Relaxed structures from a DFT study of Mn in place of Zn at the 180° domain wall on (21-30) in wurtzite ZnO

They can include metastable forms and reference structures, such as a clean host or a free molecule. Learned potentials proposed many of the starting structures, and made any amorphous part.

The defect with the wall at one place (MnO108Zn107, net moment 5 μB), relaxed in r2SCAN+rVV10:
216
Lattice="10.3901 0 0 0 8.5351 0 -0.0003 3.0373 28.6637" pbc="T T T"
O 2.865 0.242 0.39
O 8.06 0.242 0.389
Zn 4.894 0.258 0.401
Zn 10.088 0.258 0.401
Zn 2.296 2.05 0.759
Zn 7.49 2.05 0.759
O 0.267 2.068 0.754
O 5.462 2.068 0.755
O 2.862 5.736 1.462
Zn 4.887 5.743 1.478
O 8.056 5.736 1.461
Zn 10.082 5.743 1.476
O 0.286 7.566 1.797
Zn 2.26 7.558 1.784
O 5.481 7.567 1.798
Zn 7.455 7.558 1.784
O 2.881 2.686 2.504
Zn 4.852 2.688 2.498
O 8.076 2.685 2.504
Zn 10.047 2.688 2.497
Zn 2.256 4.513 2.849
Zn 7.451 4.513 2.849
O 0.284 4.512 2.857
O 5.479 4.512 2.861
O 2.877 8.173 3.552
Zn 4.847 8.178 3.559
O 8.072 8.173 3.552
Zn 10.042 8.178 3.557
O 0.28 1.468 3.908
Zn 2.251 1.463 3.91
O 5.475 1.468 3.91
Zn 7.446 1.463 3.91
O 2.877 5.122 4.613
Zn 4.847 5.125 4.619
O 8.072 5.122 4.614
Zn 10.042 5.125 4.615
O 0.28 6.954 4.959
Zn 2.252 6.952 4.958
O 5.475 6.954 4.961
Zn 7.447 6.952 4.958
O 2.877 2.074 5.669
Zn 4.848 2.075 5.67
O 8.071 2.074 5.669
Zn 10.043 2.074 5.667
O 0.28 3.903 6.013
Zn 2.252 3.903 6.018
O 5.474 3.903 6.021
Zn 7.445 3.903 6.018
O 2.876 7.561 6.72
Zn 4.848 7.562 6.722
O 8.071 7.561 6.721
Zn 10.044 7.562 6.719
O 0.279 0.854 7.072
Zn 2.251 0.854 7.075
O 5.474 0.855 7.077
Zn 7.446 0.854 7.075
O 2.877 4.513 7.777
Zn 4.848 4.514 7.78
O 8.07 4.513 7.777
Zn 10.041 4.515 7.768
O 0.279 6.341 8.124
Zn 2.251 6.342 8.127
O 5.473 6.343 8.13
Zn 7.444 6.342 8.128
O 2.876 1.464 8.836
Zn 4.848 1.464 8.837
O 8.072 1.462 8.835
Zn 10.044 1.463 8.832
O 0.278 3.294 9.169
Zn 2.249 3.293 9.181
O 5.474 3.293 9.185
Zn 7.446 3.292 9.182
O 8.07 6.949 9.89
Zn 10.042 6.946 9.883
O 2.875 6.95 9.888
Zn 4.847 6.952 9.89
O 0.278 8.771 10.233
Zn 2.249 8.778 10.243
O 5.473 8.78 10.245
Zn 7.445 8.777 10.241
O 2.877 3.909 10.938
Zn 4.847 3.908 10.941
O 8.069 3.901 10.944
Zn 10.041 3.907 10.925
O 0.274 5.733 11.299
Zn 2.247 5.734 11.297
O 5.475 5.734 11.299
Zn 7.447 5.731 11.299
O 2.878 9.381 12.005
Zn 4.849 9.383 12.008
O 8.067 9.388 12.004
Zn 10.041 9.383 11.991
O 0.298 2.67 12.296
Zn 2.264 2.68 12.338
Zn 7.424 2.679 12.339
O 5.455 2.685 12.351
O 2.876 6.343 13.054
Zn 4.846 6.348 13.055
O 8.069 6.336 13.062
Zn 10.042 6.359 13.055
O 0.273 8.185 13.416
Zn 2.243 8.167 13.412
O 5.476 8.171 13.419
Zn 7.446 8.166 13.411
O 2.868 3.294 14.111
Zn 4.847 3.294 14.121
O 8.014 3.291 14.11
Mn 10.049 3.293 14.118
Zn 2.269 5.132 14.478
O 5.46 5.126 14.469
Zn 7.431 5.126 14.476
O 0.302 5.179 14.48
O 2.88 8.768 15.176
Zn 4.853 8.776 15.189
O 8.075 8.773 15.176
Zn 10.05 8.771 15.198
Zn 2.304 2.06 15.51
O 5.432 2.07 15.519
Zn 7.457 2.054 15.499
O 0.28 2.039 15.556
O 2.866 5.742 16.228
O 8.056 5.733 16.22
Zn 4.892 5.76 16.221
Zn 10.087 5.76 16.231
Zn 7.493 7.546 16.577
O 0.262 7.565 16.604
Zn 2.288 7.551 16.58
O 5.465 7.566 16.587
Zn 0.317 2.683 17.401
O 2.346 2.678 17.374
Zn 5.488 2.69 17.381
O 7.518 2.668 17.364
Zn 2.906 4.489 17.739
O 4.934 4.505 17.731
Zn 8.093 4.475 17.73
O 10.123 4.495 17.732
O 2.335 8.17 18.442
O 7.532 8.166 18.438
Zn 0.309 8.179 18.465
Zn 5.506 8.175 18.455
Zn 2.94 9.989 18.77
O 4.913 9.997 18.781
Zn 8.129 9.99 18.762
O 10.102 9.999 18.793
Zn 0.343 5.121 19.475
O 2.314 5.121 19.482
Zn 5.542 5.122 19.476
O 7.513 5.117 19.476
Zn 2.941 6.947 19.83
O 4.913 6.945 19.839
Zn 8.136 6.944 19.828
O 10.108 6.943 19.844
O 2.32 10.606 20.537
Zn 5.545 10.611 20.542
O 7.515 10.605 20.532
Zn 0.35 10.611 20.551
Zn 2.946 3.898 20.887
O 4.917 3.902 20.886
Zn 8.141 3.896 20.885
O 10.112 3.903 20.889
Zn 0.349 7.557 21.602
O 2.32 7.555 21.595
Zn 5.544 7.558 21.599
O 7.514 7.554 21.592
Zn 2.944 9.385 21.942
O 4.917 9.387 21.944
Zn 8.138 9.384 21.938
O 10.111 9.385 21.949
Zn 0.348 4.51 22.648
O 2.32 4.509 22.645
Zn 5.543 4.509 22.646
O 7.514 4.508 22.642
Zn 2.945 6.336 23
O 4.917 6.336 23.001
Zn 8.14 6.335 22.998
O 10.111 6.336 23.004
Zn 0.346 9.994 23.71
O 2.319 9.992 23.704
Zn 5.541 9.994 23.707
O 7.514 9.992 23.702
Zn 2.947 3.286 24.046
Zn 8.141 3.286 24.044
O 4.917 3.289 24.051
O 10.112 3.289 24.052
Zn 0.348 6.948 24.761
O 2.319 6.943 24.759
Zn 5.543 6.948 24.759
O 7.514 6.942 24.758
Zn 2.947 8.769 25.106
O 4.917 8.774 25.113
Zn 8.141 8.769 25.105
O 10.111 8.773 25.114
Zn 0.343 3.898 25.816
O 2.315 3.899 25.805
Zn 5.538 3.898 25.815
O 7.51 3.899 25.804
Zn 2.942 5.722 26.17
O 4.913 5.725 26.164
Zn 8.136 5.722 26.169
O 10.107 5.724 26.165
Zn 0.339 9.389 26.882
O 2.313 9.38 26.868
Zn 5.534 9.389 26.881
O 7.507 9.38 26.867
Zn 2.907 11.204 27.188
O 4.933 11.21 27.203
Zn 8.101 11.203 27.187
O 10.127 11.21 27.203
O 2.332 6.343 27.913
O 7.527 6.342 27.913
Zn 0.304 6.361 27.909
Zn 5.499 6.361 27.909
Zn 2.901 8.154 28.264
O 4.929 8.169 28.275
Zn 8.095 8.153 28.263
O 10.124 8.169 28.275

The defect with the wall at one place (MnO108Zn107, net moment 5 μB), relaxed in r2SCAN+rVV10:
216
Lattice="10.3901 0 0 0 8.5351 0 -0.0003 3.0373 28.6637" pbc="T T T"
O 2.865 0.242 0.391
O 8.06 0.242 0.391
Zn 4.893 0.257 0.402
Zn 10.088 0.257 0.402
Zn 2.295 2.05 0.757
O 0.267 2.068 0.752
O 5.462 2.068 0.753
Zn 7.49 2.05 0.757
O 2.862 5.736 1.462
Zn 4.888 5.743 1.478
O 8.056 5.736 1.462
Zn 10.083 5.743 1.477
O 0.287 7.566 1.798
Zn 2.261 7.557 1.785
O 5.482 7.566 1.798
Zn 7.455 7.557 1.785
O 2.881 2.685 2.502
Zn 4.853 2.688 2.497
O 8.077 2.686 2.502
Zn 10.048 2.688 2.495
Zn 2.257 4.513 2.85
Zn 7.452 4.513 2.85
O 0.285 4.512 2.858
O 5.479 4.511 2.861
O 2.878 8.173 3.553
Zn 4.848 8.178 3.56
O 8.072 8.173 3.553
Zn 10.042 8.178 3.558
O 0.281 1.469 3.907
Zn 2.252 1.463 3.909
O 5.476 1.469 3.909
Zn 7.447 1.464 3.909
O 2.878 5.122 4.614
Zn 4.848 5.125 4.62
O 8.072 5.122 4.614
Zn 10.042 5.125 4.616
O 0.28 6.954 4.959
Zn 2.253 6.952 4.958
O 5.475 6.954 4.962
Zn 7.448 6.953 4.959
O 2.878 2.075 5.667
Zn 4.849 2.075 5.668
O 8.072 2.075 5.667
Zn 10.044 2.076 5.665
O 0.281 3.903 6.015
Zn 2.252 3.903 6.02
O 5.475 3.903 6.022
Zn 7.446 3.903 6.019
O 2.877 7.561 6.721
Zn 4.849 7.562 6.723
O 8.072 7.561 6.721
Zn 10.045 7.563 6.72
O 0.281 0.855 7.07
Zn 2.253 0.855 7.073
O 5.475 0.855 7.075
Zn 7.447 0.855 7.074
O 2.878 4.513 7.778
Zn 4.849 4.514 7.781
O 8.071 4.514 7.779
Zn 10.043 4.516 7.771
O 0.28 6.342 8.125
Zn 2.252 6.342 8.129
O 5.474 6.343 8.131
Zn 7.446 6.343 8.129
O 2.877 1.465 8.833
Zn 4.848 1.466 8.835
O 8.073 1.466 8.833
Zn 10.045 1.466 8.829
O 0.279 3.296 9.173
Zn 2.251 3.294 9.185
O 5.475 3.294 9.187
Zn 7.447 3.294 9.185
O 8.071 6.95 9.89
Zn 10.043 6.947 9.885
O 2.876 6.95 9.889
Zn 4.848 6.951 9.891
O 0.279 8.774 10.229
Zn 2.25 8.779 10.239
O 5.475 8.78 10.24
Zn 7.446 8.779 10.237
O 2.878 3.909 10.942
Zn 4.848 3.909 10.944
O 8.069 3.904 10.947
Zn 10.042 3.909 10.928
O 0.275 5.736 11.301
Zn 2.248 5.734 11.299
O 5.475 5.736 11.302
Zn 7.447 5.734 11.302
O 2.879 9.384 11.998
Zn 4.849 9.386 12.001
O 8.068 9.393 11.998
Zn 10.042 9.386 11.985
O 0.298 2.672 12.3
Zn 2.265 2.681 12.346
Zn 7.427 2.682 12.346
O 5.457 2.684 12.354
O 2.876 6.344 13.058
Zn 4.848 6.346 13.062
O 8.07 6.341 13.065
Zn 10.045 6.358 13.061
O 0.275 8.189 13.409
Zn 2.246 8.172 13.406
O 5.477 8.174 13.411
Zn 7.447 8.174 13.406
O 2.866 3.289 14.119
Zn 4.844 3.294 14.118
O 8.009 3.288 14.118
Mn 10.042 3.291 14.118
Zn 2.262 5.127 14.472
O 5.456 5.125 14.475
Zn 7.425 5.126 14.469
O 0.296 5.177 14.484
O 2.882 8.771 15.168
Zn 4.852 8.773 15.177
O 8.074 8.781 15.169
Zn 10.047 8.764 15.187
Zn 2.271 2.062 15.544
O 5.46 2.07 15.531
Zn 7.43 2.064 15.541
O 0.305 2.035 15.575
O 2.884 5.727 16.241
O 8.075 5.724 16.23
Zn 4.856 5.736 16.251
Zn 10.05 5.739 16.257
O 0.26 7.556 16.586
Zn 2.284 7.551 16.558
O 5.46 7.557 16.571
Zn 7.484 7.55 16.555
O 2.867 2.692 17.288
Zn 4.892 2.708 17.281
O 8.057 2.683 17.28
Zn 10.089 2.699 17.295
O 0.263 4.512 17.646
Zn 2.292 4.501 17.633
O 5.466 4.516 17.643
Zn 7.494 4.498 17.63
Zn 0.303 8.18 18.443
O 2.332 8.164 18.424
Zn 5.497 8.176 18.433
O 7.525 8.159 18.421
Zn 2.902 9.97 18.796
O 4.931 9.987 18.79
Zn 8.09 9.967 18.796
O 10.116 9.985 18.806
Zn 0.307 5.127 19.512
O 2.333 5.121 19.494
Zn 5.506 5.127 19.509
O 7.532 5.119 19.492
Zn 2.936 6.942 19.817
Zn 8.131 6.941 19.817
O 4.91 6.95 19.831
O 10.105 6.95 19.836
Zn 0.343 10.607 20.544
O 2.315 10.604 20.541
Zn 5.537 10.607 20.535
O 7.508 10.604 20.541
Zn 2.939 3.898 20.881
O 4.911 3.897 20.892
Zn 8.135 3.897 20.882
O 10.106 3.897 20.896
Zn 0.348 7.562 21.596
O 2.319 7.557 21.586
Zn 5.543 7.563 21.592
O 7.513 7.557 21.586
Zn 2.944 9.382 21.948
O 4.915 9.387 21.948
Zn 8.139 9.382 21.947
O 10.11 9.386 21.953
O 2.319 4.506 22.646
O 7.513 4.506 22.646
Zn 0.349 4.51 22.654
Zn 5.543 4.509 22.652
Zn 2.943 6.336 22.991
O 4.916 6.338 22.994
Zn 8.138 6.335 22.991
O 10.11 6.338 22.997
Zn 0.346 9.995 23.713
O 2.318 9.992 23.707
Zn 5.541 9.994 23.709
O 7.513 9.992 23.706
Zn 2.946 3.286 24.048
Zn 8.141 3.286 24.047
O 4.916 3.289 24.053
O 10.111 3.289 24.055
Zn 0.347 6.948 24.755
O 2.318 6.942 24.753
Zn 5.542 6.947 24.754
O 7.513 6.941 24.753
Zn 2.946 8.767 25.108
O 4.916 8.772 25.113
Zn 8.141 8.767 25.107
O 10.111 8.772 25.116
Zn 0.342 3.898 25.819
O 2.314 3.899 25.807
Zn 5.537 3.898 25.818
O 7.509 3.899 25.806
Zn 2.941 5.723 26.166
O 4.912 5.726 26.161
Zn 8.136 5.723 26.166
O 10.107 5.726 26.162
Zn 0.339 9.388 26.883
O 2.312 9.379 26.869
Zn 5.534 9.388 26.881
O 7.507 9.379 26.868
Zn 2.906 11.203 27.189
O 4.932 11.209 27.204
Zn 8.101 11.203 27.188
O 10.127 11.209 27.205
O 2.332 6.342 27.911
O 7.526 6.342 27.91
Zn 0.303 6.361 27.906
Zn 5.498 6.361 27.906
Zn 2.901 8.153 28.265
O 4.929 8.168 28.276
Zn 8.095 8.153 28.264
O 10.123 8.168 28.276
